| formula | space group | system | functional | result |
|---|---|---|---|---|
| Cd4O3(OH)2 | P-3m1 | - | r²SCAN, of the electrons alone, at long wavelengths | birefringence δ 0.194; refraction index 2.170 |
| K2ZnO2 | Ibam | - | HSE06 hybrid DFT | computed E_gap 3.71 eV |
| Nb2S | C2/m | - | r²SCAN, from the optical spectrum | Drude plasma energy ħω_p 2.65 eV |
| Fe4CoGe | P4/mmm | - | GGA-PBEsol | cell volume per atom 11.2 Å^3/atom |
| Cd2TeSe | P-4m2 | (100)-oriented surface | r²SCAN+rVV10 | surface energy σ 0.41 J m-2 |
| MgBeSe2 | I-42d | temperature: 300, mass of: Mg, mass: 112.4 | Boltzmann equation in the hybrid HSE06, with Mg's mass set to 112.4 | direction-averaged lattice thermal conductivity κ_lat at 300 K from the HSE06 phonon BTE with one element's atomic mass altered 8.93 W/m-K; κL along the highest-κL direction with one element's mass modified (BTE, HSE06, 300 K) 9.35 W/m-K; HSE06 Boltzmann-transport lattice thermal conductivity κl along the poorest-conducting direction at 300 K after mass substitution on one element 8.09 W/m-K; ratio of maximum to minimum directional lattice thermal conductivity at 300 K from the Boltzmann transport equation with HSE06 and a modified atomic mass for one element 1.16; average isotopically pure lattice thermal conductivity at 300 K (BTE, HSE06, atomic mass of one element changed) 9.48 W/m-K; average phonon linewidth-to-frequency ratio at 300 K from the HSE06 Boltzmann transport equation with the mass of one element altered 0.70 % |
| Mg2Pd6P | Immm | - | r2SCAN meta-GGA | average interband ε2 from 800 to 2500 nm 41.7; mean absorption cross section per unit volume of a small sphere in water at wavelengths from 700 to 1350 nm 5.1 μm² per μm³; mean absorption cross section per unit volume of a small sphere in water at wavelengths from 400 to 700 nm 23.5 μm² per μm³ |
| RaMn2O(AsO4)2 | C2 | - | Boltzmann equation in r²SCAN+U | wave-like tunneling fraction of the lattice thermal conductivity at 300 K from the Boltzmann transport equation with r2SCAN+U 6.79 %; r2SCAN+U BTE mode-averaged phonon linewidth normalized by frequency at 300 K 1.89 % |